Na2PbGeCl6 (space group R3) by HSE06 -> theoretical energy band gap 4.57 eV
CoAu5 (space group P4/mmm), (101) slab, slab thickness = 11.1 Å by HSE06 -> theoretical energy band gap 0.00 eV